Simulation summary

film of Ta2C(10-10) [P-3m1] on BiVO4(010) [Pbcn] by r²SCAN+rVV10 (remark: this method failed a lab check: work of separation) -> W_sep 3.09 J m-2
Ia-3 Y2O3(110) on R-3m NaInS2(10-11) by r²SCAN+rVV10 -> W_sep 0.773 J m-2, minimum atom–atom distance between film and substrate 2.13 angstrom, interfacial dipole shift -0.115 eV
film of Rb2HgO2(110) [I4/mmm] on CaF2(110) [Fm-3m] by r²SCAN+rVV10 -> W_sep 0.819 J m-2, minimum atom–atom distance between film and substrate 2.36 angstrom, interfacial dipole shift -0.493 eV
film of YNiSb(110) [F-43m] on Cs2P3(111) [Fmmm], coincidence cell 2 by r²SCAN+rVV10 -> W_sep 0.841 J m-2, minimum atom–atom distance between film and substrate 2.13 angstrom, interfacial dipole shift 1.98 eV
film of V(110) on tetragonal zirconia-type HfO2(101) by r²SCAN+rVV10 (remark: this method failed a lab check: a work of adhesion's change between two substrates) -> W_sep 2.55 J m-2, work of adhesion W_ad (at most 2γ_metal) 2.55 J m-2, angle of contact 97.3 deg
film of Ta3Al2C(100) [P4132] on LaSb(100) [Fm-3m] by r²SCAN+rVV10 -> W_sep 1.91 J m-2, minimum atom–atom distance between film and substrate 2.42 angstrom, contact potential difference 0.170 eV
P63/mmc Tc(0001) on R-3c AlF3(0001) by r²SCAN+rVV10 (remark: this method failed a lab check: work of separation) -> W_sep 1.09 J m-2
film of Zr2Ni(101) [I4/mcm] on YPd3(100) [Pm-3m] by r²SCAN+rVV10 -> W_sep 4.25 J m-2, minimum atom–atom distance between film and substrate 2.44 angstrom, contact potential difference -1.22 eV
Pna21 ZnSiN2(120) on Pmc21 ScAlN2(100) [wurtzite (11-20)] by r²SCAN+rVV10 -> W_sep 2.17 J m-2, minimum atom–atom distance between film and substrate 1.54 angstrom, interfacial dipole shift 0.744 eV
bilayer YCI by r²SCAN+rVV10 -> work of separation W_sep 0.243 J m-2, shear-mode force constant per unit area 9.27 GPa/nm, vertical separation Δz from the lower layer's top atom to the upper layer's bottom atom 3.51 angstrom
C2/m BaBiO3(10-1) on Pn-3m Cu2O(110) by r²SCAN+rVV10 -> W_sep 1.26 J m-2, minimum atom–atom distance between film and substrate 1.81 angstrom, interfacial dipole shift 0.420 eV
film of GeAsSe(001) [Pnna] on BaTiF6(10-10) [R-3m] by r²SCAN+rVV10 -> W_sep 0.181 J m-2, minimum atom–atom distance between film and substrate 2.99 angstrom, interfacial dipole shift -0.0496 eV
film of Os(0001) on Ta2C(0001) by r²SCAN+rVV10 -> W_sep 6.37 J m-2, work of adhesion W_ad (at most 2γ_metal) 6.37 J m-2, angle of contact 41.7 deg, interfacial distance 2.33 angstrom
film of TiRu(110) [Pm-3m] on CoPt(100) [P4/mmm] by r²SCAN+rVV10 -> W_sep 4.73 J m-2, minimum atom–atom distance between film and substrate 2.50 angstrom, contact potential difference -0.108 eV
film of Au(001) on LiGaO2(010) by r²SCAN+rVV10 (remark: this method failed a lab check: a work of adhesion's change between two substrates) -> W_sep 0.930 J m-2, work of adhesion W_ad (at most 2γ_metal) 0.930 J m-2, angle of contact 109 deg
film of PtSe2(0001) [P-3m1] on Cu(110) [Fm-3m], coincidence cell 3 by r²SCAN+rVV10 -> W_sep 1.29 J m-2, minimum atom–atom distance between film and substrate 2.30 angstrom, contact potential difference 0.422 eV
Fm-3m Co2MnGe(111) on Fm-3m Cs2TeBr6(111) by r²SCAN+rVV10 (remark: this method failed a lab check: work of separation) -> W_sep 1.50 J m-2
Fm-3m TbAs(100) on I4mm BaSrTi2O6(110) [perovskite (100)] by r²SCAN+rVV10 (remark: this method failed a lab check: work of separation) -> W_sep 2.07 J m-2
film of BaTiO3(010) [Amm2] on GaAs(110) [F-43m] by r²SCAN+rVV10 -> W_sep 1.14 J m-2, minimum atom–atom distance between film and substrate 1.97 angstrom, interfacial dipole shift -1.69 eV
film of TlInS2(10-12) [P63/mmc] on NaInS2(10-14) [R-3m], coincidence cell 2 by r²SCAN+rVV10 -> W_sep 0.434 J m-2, minimum atom–atom distance between film and substrate 2.79 angstrom, interfacial dipole shift 0.250 eV
film of Ta(100) [Im-3m] on Ta2Se(001) [P4/nmm] by r²SCAN+rVV10 -> W_sep 2.25 J m-2, minimum atom–atom distance between film and substrate 2.60 angstrom, contact potential difference 0.0977 eV
film of AlP(110) [F-43m] on SrS(100) [Fm-3m] by r²SCAN+rVV10 -> W_sep 0.467 J m-2, minimum atom–atom distance between film and substrate 2.35 angstrom, interfacial dipole shift 1.51 eV
film of AlAsO4(0001) [P3121] on LaBO3(100) [Pnma] by r²SCAN+rVV10 -> W_sep 1.67 J m-2, minimum atom–atom distance between film and substrate 1.78 angstrom, interfacial dipole shift 0.981 eV
film of SrMg(111) [Pm-3m] on Cu(111) [Fm-3m], coincidence cell 3 by r²SCAN+rVV10 -> W_sep 2.03 J m-2, minimum atom–atom distance between film and substrate 2.51 angstrom, contact potential difference -1.95 eV
film of Mo(110) [Im-3m] on BN(110) [F-43m] by r²SCAN+rVV10 (remark: this method failed a lab check: work of separation) -> W_sep 3.24 J m-2
P63/mmc NbSe2(0001) on Pca21 ZrO2(110) by r²SCAN+rVV10 (remark: this method failed a lab check: work of separation) -> W_sep 0.548 J m-2
film of ZrOS(110) [P213] on WSe2(0001) [P63/mmc] by r²SCAN+rVV10 -> W_sep 0.290 J m-2, minimum atom–atom distance between film and substrate 3.17 angstrom, interfacial dipole shift 0.198 eV
film of TiC(100) [Fm-3m] on ZrH2(101) [I4/mmm] by r²SCAN+rVV10 -> W_sep 2.66 J m-2, minimum atom–atom distance between film and substrate 1.98 angstrom, contact potential difference 0.714 eV
film of Ba2ZnAs2(010) [Ibam] on SnO2(100) [P42/mnm], coincidence cell 2 by r²SCAN+rVV10 -> W_sep 1.03 J m-2, minimum atom–atom distance between film and substrate 2.55 angstrom, interfacial dipole shift -3.05 eV
film of Cr(110) on LaOBr(001) by r²SCAN+rVV10 (remark: this method failed a lab check: a work of adhesion's change between two substrates) -> W_sep 0.590 J m-2, work of adhesion W_ad (at most 2γ_metal) 0.590 J m-2, angle of contact 144 deg
Pm-3m CoAl(100) on Fm-3m ThN(100), fit 2 by r²SCAN+rVV10 -> W_sep 3.74 J m-2, minimum atom–atom distance between film and substrate 2.05 angstrom, contact potential difference 1.88 eV
film of Na(111) [Im-3m] on Co2MnSi(111) [Fm-3m] by r²SCAN+rVV10 -> W_sep 1.68 J m-2, minimum atom–atom distance between film and substrate 2.90 angstrom, contact potential difference -2.53 eV